Computed values

wurtzite Al0.75Sc0.25N with Zn on 2.08% of the cation sites and Si on 2.08% of the cation sites, stress-free, one quasi-random Al34Sc12SiZnN48 cell, uniform polarization reversal through the layered hexagonal structure | PBEsol (remark: the same calculation in r2SCAN+rVV10 missed its lab check; real films switch at far lower fields) | Ec (intrinsic, max. path slope, forward): 14.0 MV/cm | backward-switching intrinsic Ec, from the steepest gradient of the energy–polarization path: 13.3 MV/cm
wurtzite AlN with B on 16.7% of the cation sites, (0001) film at -3% biaxial strain, one quasi-random Al40B8N48 cell, uniform polarization reversal through the layered hexagonal structure | r2SCAN+rVV10 (remark: this method missed its lab check; real films switch at far lower fields) | Ec (intrinsic, max. path slope, forward): 48.6 MV/cm | backward-switching intrinsic Ec, from the steepest gradient of the energy–polarization path: 48.3 MV/cm
Y-doped wurtzite AlN with Y on 16.7% of cation sites, filling adjacent (0001) planes one after another, stress-free, Al40Y8N48 cell, uniform polarization reversal through the layered hexagonal structure | LDA (remark: the same calculation in r2SCAN+rVV10 missed its lab check; real films switch at far lower fields) | Ec (intrinsic, max. path slope, forward): 26.3 MV/cm | backward-switching intrinsic Ec, from the steepest gradient of the energy–polarization path: 26.3 MV/cm
wz-AlN:Zn,Si with 8.33% Zn and 8.33% Si as percentages of all cation sites, (0001) film at +2% biaxial strain, one quasi-random Al40Zn4Si4N48 cell, uniform polarization reversal through the layered hexagonal structure | r2SCAN+rVV10 (remark: this method missed its lab check; real films switch at far lower fields) | Ec (intrinsic, max. path slope, forward): 31.1 MV/cm | backward-switching intrinsic Ec, from the steepest gradient of the energy–polarization path: 31.8 MV/cm
polar Pca2₁ phase of HfO2 with 9.38 cat.% Cd and compensating vacancies on 4.69% of O sites, stress-free, one quasi-random Hf29Cd3O61 cell, uniform polarization reversal with oxygen crossing the cation planes, through Pbcm | r2SCAN (remark: the same calculation in r2SCAN+rVV10 missed its lab check; includes an atom's hop to another site; real films switch at far lower fields) | Ec (intrinsic, max. path slope, forward): 19.5 MV/cm | backward-switching intrinsic Ec, from the steepest gradient of the energy–polarization path: 18.7 MV/cm
wurtzite-structure ZnO with 41.7% of its cation sites occupied by Mg, stress-free, one quasi-random Zn28Mg20O48 cell, uniform polarization reversal through the layered hexagonal structure | LDA (remark: the same calculation in r2SCAN+rVV10 missed its lab check; real films switch at far lower fields) | Ec (intrinsic, max. path slope, forward): 10.9 MV/cm | backward-switching intrinsic Ec, from the steepest gradient of the energy–polarization path: 10.9 MV/cm
polar orthorhombic (Pca21) ZrO2 with Ge on 6.25% of the cation sites, with the dopants filling adjacent cation planes in turn, normal to the polar phase's c axis, stress-free, Zr30Ge2O64 cell, uniform polarization reversal with the polar and spacer layers swapping roles | LDA (remark: the same calculation in r2SCAN+rVV10 missed its lab check; real films switch at far lower fields) | Ec (intrinsic, max. path slope, forward): 7.9 MV/cm | backward-switching intrinsic Ec, from the steepest gradient of the energy–polarization path: 8.5 MV/cm
wurtzite AlN with Sc on 16.7% of the cation sites, with the dopants filling adjacent basal planes in turn, stress-free, Al40Sc8N48 cell, uniform polarization reversal through the layered hexagonal structure | r2SCAN+rVV10 (remark: this method missed its lab check; real films switch at far lower fields) | Ec (intrinsic, max. path slope, forward): 24.1 MV/cm | backward-switching intrinsic Ec, from the steepest gradient of the energy–polarization path: 24.2 MV/cm
charge-compensated Y/Ce co-doped polar orthorhombic ZrO2 (Pca2_1) with Y on 6.25% and Ce on 3.12% of cation sites and vacancies on 1.56% of O sites, stress-free, one quasi-random Zr29Y2CeO63 cell, uniform polarization reversal with oxygen crossing the cation planes, through Pbcm | r2SCAN+rVV10 (remark: this method missed its lab check; real films switch at far lower fields) | Ec (intrinsic, max. path slope, forward): 13.5 MV/cm | backward-switching intrinsic Ec, from the steepest gradient of the energy–polarization path: 17.0 MV/cm
polar orthorhombic HfO2 containing Sn on 3.12% of cation sites and uncompensated V_O on 1.56% of O sites, stress-free, one quasi-random Hf31SnO63 cell, uniform polarization reversal with oxygen crossing the cation planes, through Pbcm | PBEsol (remark: the same calculation in r2SCAN+rVV10 missed its lab check; real films switch at far lower fields) | Ec (intrinsic, max. path slope, forward): 16.9 MV/cm | backward-switching intrinsic Ec, from the steepest gradient of the energy–polarization path: 16.4 MV/cm
wurtzite ZnO with Cd on 50% of the cation sites, stress-free, one quasi-random Zn24Cd24O48 cell, uniform polarization reversal through the layered hexagonal structure | r2SCAN (remark: the same calculation in r2SCAN+rVV10 missed its lab check; real films switch at far lower fields) | Ec (intrinsic, max. path slope, forward): 11.5 MV/cm | backward-switching intrinsic Ec, from the steepest gradient of the energy–polarization path: 11.1 MV/cm
wurtzite-structure Al0.75Sc0.25N with 12.5% of its cation sites occupied by B, stress-free, one quasi-random Al30Sc12B6N48 cell, uniform polarization reversal through the layered hexagonal structure | r2SCAN (remark: the same calculation in r2SCAN+rVV10 missed its lab check; real films switch at far lower fields) | Ec (intrinsic, max. path slope, forward): 21.2 MV/cm | backward-switching intrinsic Ec, from the steepest gradient of the energy–polarization path: 33.1 MV/cm
polar orthorhombic HfO2 with Ti substituting for 6.25% of the cations, (001) film at -2% biaxial strain, one quasi-random Hf30Ti2O64 cell, uniform polarization reversal with the polar and spacer layers swapping roles | LDA (remark: the same calculation in r2SCAN+rVV10 missed its lab check; real films switch at far lower fields) | Ec (intrinsic, max. path slope, forward): 19.8 MV/cm | backward-switching intrinsic Ec, from the steepest gradient of the energy–polarization path: 20.0 MV/cm
charge-compensated Al/Sc co-doped polar orthorhombic HfO2 (Pca2_1) with Al on 3.12% and Sc on 3.12% of cation sites and vacancies on 1.56% of O sites, stress-free, one quasi-random Hf30AlScO63 cell, uniform polarization reversal with oxygen crossing the cation planes, through Pbcm | r2SCAN+rVV10 (remark: this method missed its lab check; real films switch at far lower fields) | Ec (intrinsic, max. path slope, forward): 18.8 MV/cm | backward-switching intrinsic Ec, from the steepest gradient of the energy–polarization path: 15.5 MV/cm
wurtzite-structure AlN with 4.17% of its cation sites occupied by Cr, stress-free, one quasi-random Al46Cr2N48 cell, uniform polarization reversal through the layered hexagonal structure | r2SCAN (remark: the same calculation in r2SCAN+rVV10 missed its lab check; real films switch at far lower fields) | Ec (intrinsic, max. path slope, forward): 28.7 MV/cm | backward-switching intrinsic Ec, from the steepest gradient of the energy–polarization path: 28.6 MV/cm
polar orthorhombic (Pca21) Hf0.5Zr0.5O2 with Sc on 6.25% of the cation sites and compensating vacancies on 1.56% of the O sites, stress-free, one quasi-random Hf15Zr15Sc2O63 cell, uniform polarization reversal through the tetragonal structure | PBEsol (remark: the same calculation in r2SCAN+rVV10 missed its lab check; real films switch at far lower fields) | Ec (intrinsic, max. path slope, forward): 11.3 MV/cm | backward-switching intrinsic Ec, from the steepest gradient of the energy–polarization path: 10.8 MV/cm
polar Pca2₁ phase of Hf0.5Zr0.5O2 with 3.12 cat.% Ca and compensating vacancies on 1.56% of O sites, (001) film at +2% biaxial strain, one quasi-random Zr16Hf15CaO63 cell, uniform polarization reversal with the polar and spacer layers swapping roles | r2SCAN (remark: the same calculation in r2SCAN+rVV10 missed its lab check; real films switch at far lower fields) | Ec (intrinsic, max. path slope, forward): 25.0 MV/cm | backward-switching intrinsic Ec, from the steepest gradient of the energy–polarization path: 25.3 MV/cm
polar orthorhombic (Pca21) HfO2 with Sc on 12.5% of the cation sites and Ta on 12.5% of the cation sites, stress-free, one quasi-random Hf24Sc4Ta4O64 cell, uniform polarization reversal through the tetragonal structure | r2SCAN+rVV10 (remark: this method missed its lab check; the tetragonal structure is distorted; real films switch at far lower fields) | Ec (intrinsic, max. path slope, forward): 18.0 MV/cm | backward-switching intrinsic Ec, from the steepest gradient of the energy–polarization path: 19.5 MV/cm
polar Pca2₁ phase of Hf0.5Zr0.5O2 with 6.25 cat.% Al and compensating vacancies on 1.56% of O sites, (111) film at -1% biaxial strain, one quasi-random Hf15Zr15Al2O63 cell, uniform polarization reversal with the polar and spacer layers swapping roles | r2SCAN (remark: the same calculation in r2SCAN+rVV10 missed its lab check; real films switch at far lower fields) | Ec (intrinsic, max. path slope, forward): 7.4 MV/cm | backward-switching intrinsic Ec, from the steepest gradient of the energy–polarization path: 4.7 MV/cm
polar orthorhombic (Pca21) HfO2 with Lu on 3.12% of the cation sites and Nb on 3.12% of the cation sites, stress-free, one quasi-random Hf30LuNbO64 cell, uniform polarization reversal through the tetragonal structure | r2SCAN (remark: the same calculation in r2SCAN+rVV10 missed its lab check; real films switch at far lower fields) | Ec (intrinsic, max. path slope, forward): 17.7 MV/cm | backward-switching intrinsic Ec, from the steepest gradient of the energy–polarization path: 17.1 MV/cm
polar Pca2₁ phase of ZrO2 with 3.12 cat.% Ba and compensating vacancies on 1.56% of O sites, (111) film at 0% biaxial strain, one quasi-random Zr31BaO63 cell, uniform polarization reversal with oxygen crossing the cation planes, through Pbcm | LDA (remark: the same calculation in r2SCAN+rVV10 missed its lab check; real films switch at far lower fields) | Ec (intrinsic, max. path slope, forward): 17.9 MV/cm | backward-switching intrinsic Ec, from the steepest gradient of the energy–polarization path: 15.9 MV/cm
wz-GaN:Ca,Si with 25% Ca and 25% Si as percentages of all cation sites, stress-free, one quasi-random Ga24Ca12Si12N48 cell, uniform polarization reversal through the layered hexagonal structure | LDA (remark: the same calculation in r2SCAN+rVV10 missed its lab check; real films switch at far lower fields) | Ec (intrinsic, max. path slope, forward): 37.1 MV/cm | backward-switching intrinsic Ec, from the steepest gradient of the energy–polarization path: 44.4 MV/cm
wurtzite-structure Al0.75Sc0.25N with 8.33% of its cation sites occupied by La, (0001) film at 0% biaxial strain, one quasi-random Al32Sc12La4N48 cell, uniform polarization reversal through the layered hexagonal structure | LDA (remark: the same calculation in r2SCAN+rVV10 missed its lab check; real films switch at far lower fields) | Ec (intrinsic, max. path slope, forward): 26.4 MV/cm | backward-switching intrinsic Ec, from the steepest gradient of the energy–polarization path: 25.5 MV/cm
polar orthorhombic HfO2 with Ce substituting for 6.25% of the cations, stress-free, one quasi-random Hf30Ce2O64 cell, uniform polarization reversal through the tetragonal structure | LDA (remark: the same calculation in r2SCAN+rVV10 missed its lab check; real films switch at far lower fields) | Ec (intrinsic, max. path slope, forward): 16.3 MV/cm | backward-switching intrinsic Ec, from the steepest gradient of the energy–polarization path: 15.7 MV/cm